DFT results

Ti2MnIr2NiAl2 (P-4m2), Ru substituting for Ir (site 1 of 2), 1 in 8 by PET-OMat-S (machine-learned potential) => substitution energy 0.65 eV
tetragonal PtAl4Ga (#123) by r2SCAN => unit-cell parameter a 4.187 Å, c lattice constant 6.035 Å, density 5.850 g/cc, average distance from each atom to its closest neighbor 2.550 Å, mean separation ⟨d⟩ between aluminum and its 10 closest neighbors 2.820 Å
trigonal AuCuSn2 (#164), (10-10) facet, film 3.7 angstroms in thickness by PET-OMAD-S (machine-learned potential) => γ_surf 0.65 J m-2
Pb3SnS3Se (R3m), neutral Pb-on-Se antisite, 32-atom cell by r2SCAN (remark: doubtful: the moment doesn't fit the electron count, so bands are partly filled on this k-mesh) => calculated E_gap (HOMO-LUMO) 0.000 eV
rhombohedral Cd6SeTe5 (#146), Bi substitutional on Cd (BiCd) (site 4 of 4), 1 of 12 replaced by r2SCAN => unit-cell parameter a 8.038 Å, c lattice constant 22.65 Å, mean dopant-site bond length (CN = 4) 3.069 Å, change in average atomic volume 2.851 %
Zr4SnSe5Te5 (P3m1), Bi substituting for Te (site 5 of 5), 1 in 15 by HSE06+D3(BJ) => density of states within about 0.4 eV of the Fermi energy 0.205 states/eV per atom
WNi2, (110) thin film, ≈11-Å-thick layer, film plane {111} in the underlying cubic frame by HSE06 => work function Φ 5.11 eV
monoclinic Sr4Mg4GaSiSn2 (#6) by r2SCAN => mean separation ⟨d⟩ between silicon and its 4 closest neighbors 2.842 Å, mean separation ⟨d⟩ between gallium and its 4 closest neighbors 2.882 Å
RhZnSn (F-43m), Al substituting for Zn, 1 in 8 by HSE06 => substitution energy -0.77 eV
tetragonal Cu2Bi2O2SSe (#99), 2D sheet, 1 monolayer by rVV10 => enthalpy of formation -0.54 eV per atom
tetragonal Au3In4Sn2 (#119) by r2SCAN => unit-cell parameter a 4.671 Å, c lattice constant 19.95 Å
monoclinic BaInGa2Ge (#5), (100) facet, film 4.8 angstroms in thickness by mBEEF (remark: doubtful) => density of states within about 0.2 eV of the Fermi energy 0.861 states/eV per atom